Calculated properties

formula; symmetry; system; theory; remark; result
tetragonal Hf2Ba3O7; I4/mmm, tetragonal; Al replacing Hf; r2SCAN with HSE06 band edges; further charges may be stable; "unpaired electrons (charge 0) 1; unpaired electrons (charge -1) 0.00"
hexagonal Al3ScC3; P63/mmc, hexagonal; C self-interstitial; r2SCAN with HSE06 band edges; -; "unpaired electrons (charge +4) 0.00; unpaired electrons (charge +2) 0.00; unpaired electrons (charge +1) 1"
corundum (alumina); -; S replacing O; r2SCAN with HSE06 band edges; further charges may be stable; "unpaired electrons (charge +4) 0.00; unpaired electrons (charge +2) 0.00; unpaired electrons (charge +1) 1; unpaired electrons (charge 0) 0.00"
alpha-silver antimony sulfide; C2/c, monoclinic; F replacing S, site 8f at 0.14 0.15 0.7; r2SCAN with HSE06 band edges; -; "unpaired electrons (charge +1) 0.00; unpaired electrons (charge 0) 1; unpaired electrons (charge -1) 0.00"
triclinic Te3SeO8; P-1, triclinic; Cl replacing O, site 2i at 0.32 0.36 0.07; r2SCAN+rVV10 with HSE06 band edges; further charges may be stable; "unpaired electrons (charge +3) 0.00; unpaired electrons (charge +1) 0.00; unpaired electrons (charge 0) 1; unpaired electrons (charge -1) 0.00"
NiAs-type barium oxide; -; Ni replacing Ba; r2SCAN with HSE06 band edges; -; "unpaired electrons (charge +2) 2; unpaired electrons (charge +1) 1; unpaired electrons (charge 0) 2; unpaired electrons (charge -1) 1; unpaired electrons (charge -2) 0.00"
monoclinic PdAg2BaF6; C2/m, monoclinic; H at an interstitial site; r2SCAN with HSE06 band edges; -; "unpaired electrons (charge +1) 0.00; unpaired electrons (charge 0) 1; unpaired electrons (charge -1) 0.00"
monoclinic GaVO4 (gallium vanadate); C2/m, monoclinic; Co replacing Ga; r2SCAN with HSE06 band edges; further charges may be stable; "unpaired electrons (charge +3) 3; unpaired electrons (charge +2) 2; unpaired electrons (charge +1) 1; unpaired electrons (charge 0) 0.00; unpaired electrons (charge -1) 3"